Formula; Space group; Theory; Formation enthalpy [eV per atom]
Sc3Nb; I4/mmm; r2SCAN; 0.14
Zr2Co3Ru; P6_3/mmc; r2SCAN; -0.27
Ba3O2At2; C2/m; r2SCAN+rVV10; -2.46
Y2Co2Ga3; C2/m; r2SCAN; -0.45
Y4BiAsTe2; P2/m; r2SCAN+rVV10; -1.55
Ni5Rh2Cu; I4/mmm; r2SCAN; 0.05
YScPtAg; P4mm; r2SCAN; -0.80
Y3Ir2Cu; Pnma; r2SCAN; -0.70
ZrCoSn; Pnma; r2SCAN; -0.38
Y3Ga3Si2; Cmcm; r2SCAN; -0.73
Mn7F18; P-1; r2SCAN+U; -2.79
Ba11Cd8Bi14; C2/m; r2SCAN+rVV10; -0.83
Ti6PtGa; Pm-3; r2SCAN; -0.51
Ca2Nb3O8; C2/m; r2SCAN; -2.98
LaRh2Sn4; Pnma; r2SCAN; -0.68
EuIr2Ga8; Pbam; r2SCAN; -0.51